Calculated properties

crystal  symmetry  system  functional  remark  result
gaseous Zr(NEtMe)  -  name: (ethylmethylamido)zirconium  B2GP-PLYP-D3(BJ)//ωB97X-D3(BJ)  not checked against measurements; spin-contaminated; an electronic state is unsure  VDE of the anion 0.44 eV
antipolar orthorhombic Pbca HfO2 with a cerium cation fraction of 18.8%  -  relaxed lattice parameters and positions (zero stress), one Hf26Ce6O64 SQS, no configurational averaging  PBEsol  not checked against measurements  energy difference from the polar Pca2_1 phase, E − E(Pca2_1) -3.4 meV per formula unit
reaction AlH(Cp)* → AlH* + (Cp)* on Al-terminated θ-CuAl2(001)  -  -  harmonic transition-state theory on r²SCAN+rVV10//rev-vdW-DF2  the same calculation in rev-vdW-DF2 missed its lab check on barriers  log10(k_f/s⁻¹) at 200 °C 8.6; log10(k_f/s⁻¹) at 300 °C 9.2; log10(k_f/s⁻¹) at 400 °C 9.7; log10 of the reverse rate constant in s⁻¹ at 300 °C, per site at unit coverages 8.7
wurtzite GaN  P63mc  interstitial Ni, charge +2, spin 1, about C3v symmetry  PBEsol on HSE06 geometries  -  spin population summed over all Ga atoms 0.09 electrons; spin population summed over all N atoms 0.66 electrons; spin population summed over all Ni atoms 1.25 electrons
gas-phase reaction Si(NEt2)(OMe)3 → SiH(OMe)3 + EtN=CHMe  -  -  CCSD(T)//PBE0-D3(BJ)  not checked against measurements  molar enthalpy of reaction, Δ_rH_m, at 298 K 145.7 kJ/mol
In3La  Pm-3m  after r2SCAN structural relaxation  HSE06 + Boltzmann transport with a constant mean free path  the same calculation in r2SCAN missed its lab check; the mean Hall coefficient's sign depends on the scattering that is assumed  normal Hall coefficient at 295 K (low field, negative for n-type conduction) 0.037 ×10⁻¹⁰ m³/C
an isolated pair of neutral Ar and Ba atoms  -  lowest electronic state found, the interaction energy over the bare nuclei's repulsion  scalar-relativistic r²SCAN  not checked against measurements  screening function of the repulsive pair potential at 1.2 Å 0.00759; screening function of the repulsive pair potential at 1.3 Å 0.00583; screening function of the repulsive pair potential at 1.4 Å 0.00452; screening function of the repulsive pair potential at 1.5 Å 0.00350; screening function of the repulsive pair potential at 1.6 Å 0.00269; screening function of the repulsive pair potential at 1.8 Å 0.00158
monoclinic ZrO2  P21/c  vacancy of O, charge -1, spin 1/2, on the O site with 4 Zr at a mean 2.21 Å, about C1 symmetry, nucleus: Zr with 6 O at 2.10 to 2.29 Å, with the most spin  r²SCAN on HSE06 geometries  hardly checked against measurements for such a metal; the orbital term is left out, and may be large; the isotropic part lacks core polarization; in a test radical the isotropic part was over 25% off the all-electron value  ⁹¹Zr anisotropic hyperfine coupling constant b (A∥ = a + 2b) -7.61 MHz
•O=Hf2 center near the interface of a-HfO2 with single-layer WSe2  -  1.5 Å into the amorphous HfO2 from interface 1, total charge 0, reaction: O-H + H′2 → O-H′ + HH′  RPBE + transition-state theory with a kT/h prefactor  one path at one site in one model; not checked against measurements  lg(k_f/s⁻¹), ZPE-corrected, at 125 °C -29.8; lg(k_f/s⁻¹), ZPE-corrected, at 400 °C -12.1; zero-point-corrected log10 of the reverse reaction rate in s⁻¹ at 125 °C -29.4; zero-point-corrected log10 of the reverse reaction rate in s⁻¹ at 400 °C -11.9
clean RuAl(110)  -  C atom (bonded to 2 H, O and C; one of 4 alike) of intact adsorbed Si(OEt)4, θ = 1.00 nm⁻²  r²SCAN ΔSCF on r²SCAN+rVV10 geometries  its lab check passed, but had no case like this; at best metastable, as a reacted form is lower  C 1s XPS peak position on a Fermi-referenced binding-energy scale calibrated with one measured line 286.16 eV
rutile TiO2 supercell (8 formula units) with 1 Zr substituting for Ti  -  (001) thin film, 0% in-plane biaxial strain, C2/m structure, parent rutile axes a ≤ b  PBEsol  the same calculation in r2SCAN+rVV10 missed its lab check; r2SCAN+rVV10 missed a lab check of how strain shifts anatase's soft mode; undoped rutile TiO2 comes out much too soft  a-axis soft-mode frequency 31 1/cm; wavenumber of the soft transverse optical phonon polarised along b 31 1/cm; soft-mode frequency (E ∥ c) 71 1/cm; Δε_soft/ε_ion along a 0.11; relative contribution of the soft mode to the lattice dielectric constant along b 0.11; ratio of the soft-mode dielectric strength to the ionic permittivity along c 0.64
surface-bound AlCl on the mixed Al/Sc-terminated (111) plane of Al3Sc  -  slab cell with a surface area of 1.16 nm²  r²SCAN+rVV10//rev-vdW-DF2  not checked against measurements; lies above a mixture of thinner and denser layers in rev-vdW-DF2  ΔE_ads per adsorbate (mean, 8.6 nm^-2, negative = exothermic) -2.39 eV
gas-phase reaction Ru(dmpd)2 → Ru(CH3C(CH2)CHC(CH2)CH2)(dmpd) + H  -  dmpd: 2,4-dimethylpentadienyl  rev-vdW-DF2//PBE0-D3(BJ)  not checked against measurements  298 K enthalpy of reaction 376.4 kJ/mol
gas-phase reaction InEtCl2 → InCl2 + Et  -  -  a collision-limit estimate on ωB97M(2)//PBE0-D3(BJ)  not checked against measurements  upper-limit estimate of log10(k_∞ / s⁻¹) at T = 200 °C -8.2; upper-limit estimate of log10(k_∞ / s⁻¹) at T = 300 °C -3.4; upper-limit estimate of log10(k_∞ / s⁻¹) at T = 400 °C 0.0
cobalt–platinum neutral-atom pair in isolation  -  state: lowest found, ratio: interaction energy / unscreened nuclear repulsion energy  scalar-relativistic r²SCAN  not checked against measurements  screening function of the repulsive pair potential at 0.35 Å 0.0866; screening function of the repulsive pair potential at 0.4 Å 0.0670; screening function of the repulsive pair potential at 0.45 Å 0.0528; screening function of the repulsive pair potential at 0.5 Å 0.0422; screening function of the repulsive pair potential at 0.6 Å 0.0271; screening function of the repulsive pair potential at 0.7 Å 0.0171
the reaction Ru(CH2CHCHCH2)(PhEt)(g) + 12 NH3(g) → Ru(s) + 12 HCN(g) + 20 H2(g)  -  PhEt: ethylbenzene  optB88-vdW//rev-vdW-DF2  this method missed its lab check, putting depositions too far uphill  ZPE-uncorrected reaction energy (electronic energies only) 24.14 eV; reaction free energy at 200 °C with each gas at 1 bar 7.34 eV; reaction free energy at 300 °C with each gas at 1 bar 4.80 eV; reaction free energy at 400 °C with each gas at 1 bar 2.21 eV
adatom of S on free-standing monolayer WS2 (2H) under 2% biaxial compression  -  -  HSE06  not checked against measurements  E_f^0 referenced to α-sulfur 1.33 eV; energy of formation when neutral, tungsten-rich environment 2.68 eV; energy of formation when neutral, sulfur-rich environment 1.33 eV
bare W(110)  -  HfCl4 adsorbed on a full inhibitor layer of 2,2,6,6-tetramethyl-3,5-heptanedione (enol) (bound by Hthd → C11H19O2* + ½ H2; 1.3 per nm²), 1.48 nm² cell  transition-state theory on optB88-vdW//r²SCAN+rVV10  not checked against measurements; it binds more strongly between the inhibitors; rates may be too high at low temperature; with estimated vibrations  k_B T² d ln k_des/dT for molecular desorption at 250 °C 0.55 eV; log10 of the molecular desorption rate constant in s⁻¹ at 150 °C 9.8; log10 of the molecular desorption rate constant in s⁻¹ at 250 °C 11.1; log10 of the molecular desorption rate constant in s⁻¹ at 350 °C 12.0
Si(111), with one H on each top Si atom, then modified (added HCl: 1.7 per nm²)  -  recoil ejection of Cl from the surface, kick along the outward normal to the Cl atom, which has 1 Cl-Si bond to the surface and lies 0.26 Å below the highest atom, 1.15 nm² cell at 0 K, one trajectory after a recoil of 4.911 eV  r²SCAN molecular dynamics  -  chlorine height increase Δh at 10.28 fs 0.51 Å; chlorine height increase Δh at 22.83 fs 1.04 Å; chlorine height increase Δh at 38.23 fs 1.55 Å; chlorine height increase Δh at 55.83 fs 2.01 Å; chlorine height increase Δh at 80.03 fs 2.51 Å
amorphous InGaZnO4  -  Zn atom (bonded to 5 O; 3.53 Å from the defect) at an O vacancy holding one H (charge -1; as H on metal; the missing O was bonded to 3 In and 1 Ga; nearest metals Ga at 1.5 Å, Zn at 1.9 Å, Ga at 2.2 Å, Zn at 3.2 Å and Ga at 3.3 Å)  LAK on r²SCAN geometries  such values missed their lab check; a learned potential made the glass; metals trap two of the electrons, and in HSE06 such forms are almost never as stable as charge +1  C_Q (e²qQ/h) of ⁶⁷Zn 28.9 MHz
zirconium–mercury neutral-atom pair in isolation  -  lowest state found, classical two-body scattering using the repulsive portion of V(R), COM collision energy  scalar-relativistic MP2  not checked against measurements  momentum-transport cross section for collisions at 100 eV 5.42 Å²
Cd-doped wurtzite ZnO with Cd on 16.7% of cation sites  -  relaxed lattice parameters and positions (zero stress), one Zn40Cd8O48 SQS, no configurational averaging  PBEsol  not checked against measurements; the gap is narrow, which makes responses unsure  k_t² 7.8 %
Sb-doped wurtzite GaN with Sb on 33.3% of cation sites  -  0 GPa, Ga32Sb16N48 quasirandom supercell, single configuration, one polar domain  PBEsol  not checked against measurements; functionals disagree widely  piezoelectric stress coefficient e33 -0.92 C/m²
amorphous HfO2 surface bearing 6.7 OH groups per nm²  -  reaction C6H5S* + H2O → PhSH + OH* at a full inhibitor layer of benzenethiol (bound by PhSH + OH* → C6H5S* + H2O; 4.2 per nm²), A = 1.19 nm², P = 10 Pa  transition-state theory on ωB97M-V//r²SCAN+rVV10  r2SCAN+rVV10 missed its lab check on layers' densities and losses; a higher saddle may lie on the way; an unconfirmed saddle; one patch of a glass that a learned potential made; the top comes before the co-reactant splits; with estimated vibrations  E_a(from adsorbed state, 250 °C) in the Arrhenius rate law 1.44 eV; log10[k(250 °C)/s⁻¹] for the adsorbed precursor state reacting 1.4; log10 k_r (reverse reaction, k_r in s⁻¹) at 250 °C 3.8; decadic logarithm of the reaction probability per incident molecule at 250 °C -5.1
reaction Al(N(CH3)2)2(iPr-amd)* → Al(N(CH3)2)2* + iPr-amd* on Al/Ni-terminated NiAl(110)  -  iPr-amd: N,N'-diisopropylacetamidinate  rev-vdW-DF2  the barrier may be too low, as DFT didn't follow the whole path  length of the breaking Al-N bond in the transition state 2.73 Å; imaginary frequency of the transition state (magnitude, rigid slab) 52 1/cm; q_ads(TS), net Bader charge -0.59 e; ZPE correction to the forward barrier -0.04 eV
one Ta atom on free-standing pristine monolayer 1H-MoS2  -  at the transition state for passing through  r²SCAN+rVV10  -  energy cost of deforming the sheet 9.54 eV
Si0.5Ge0.5(100)(2×1) with one H per dimer atom  -  etch step (*Si)2(*SiH)GeH + HF(g) → (*Si)(*SiH)GeHF + *SiH (HF breaking the Ge-Si back bond), one Ge at the site coordinated before the step to H at 1.54 Å and Si at 2.40, 2.41 and 2.44 Å, 1.22 nm² simulation cell  transition-state theory on HSE06-D3(BJ)//r²SCAN+rVV10  r2SCAN+rVV10 missed its lab check on barriers; a lower path may exist; one random arrangement of the alloy  log10 of the rate per empty site in s⁻¹ for gas-phase reactant at 1 Torr crossing the barrier at 25 °C -25.5; log10 of the rate per empty site in s⁻¹ for gas-phase reactant at 1 Torr crossing the barrier at 250 °C -13.2; log10 of the rate per empty site in s⁻¹ for gas-phase reactant at 1 Torr crossing the barrier at 600 °C -6.5; lg(k/s⁻¹) at 25 °C, reactant already adsorbed -19.3; lg(k/s⁻¹) at 250 °C, reactant already adsorbed -5.9
amorphous In-Ga-Zn-O (In:Ga:Zn = 2:1:1)  -  In atom (neighbours O at 2.01, 2.07, 2.12, 2.25 and 2.29 Å; nearest metal Zn at 3.10 Å; 1.98 Å from the defect) at an O vacancy (charge +1; the missing O was bonded to 3 In and 1 Ga; nearest metals In at 1.9 Å, In at 2.0 Å, Ga at 2.4 Å, In at 2.8 Å and Zn at 3.3 Å)  LAK on r²SCAN geometries  not checked against measurements; a learned potential made the glass; it may ionize in a larger cell; the isotropic part lacks core polarization; this form is never the stable one in HSE06  a_iso(¹¹⁵In) 209 MHz; ¹¹⁵In hyperfine interaction along the principal axis of weakest coupling 188 MHz; ¹¹⁵In hyperfine coupling tensor principal component (intermediate in magnitude) 191 MHz; ¹¹⁵In A-tensor principal value (largest by absolute value) 249 MHz
perovskite BaSnO3  -  (001) film at -2% biaxial strain, space group I4/mcm  r²SCAN+rVV10  not checked against measurements  strain energy with respect to the stress-free structure 62.9 meV per formula unit; ⟨σ_∥⟩ (tension positive) -7.3 GPa
N2H4* → NH2NH* + H* on Ir(111) already carrying 7.8 × 10¹⁴ F adatoms/cm²  -  slab cell with a surface area of 1.03 nm²  optB88-vdW//rev-vdW-DF2  the same calculation in rev-vdW-DF2 missed its lab check on clean surfaces' barriers; the barrier may be too high, as the path starts above the reactants' lowest state; any barrier to entering the layer is left out  transition-state energy relative to the gas-phase reactant -2.04 eV
diamond-cubic germanium  Fd-3m  substitutional Au dopant, q = -1  HSE06  rough, as its electronic state depends on the k-points; the force constants are rough  on-site IFC of Au (softest axis) 7.2 eV/Å²; middle eigenvalue of the on-site force-constant matrix of Au 11.1 eV/Å²; on-site force constant of Au along the stiffest direction 11.3 eV/Å²
gas-phase ion-pair formation e⁻ + IrCp(CO)(OH2) → Ir(CO)(OH2)⁺ + Cp⁻ + e⁻  -  -  PBE0-D3(BJ)//ωB97X-D3(BJ)  not checked against measurements  thermodynamic energy threshold E_thr at 0 K 8.77 eV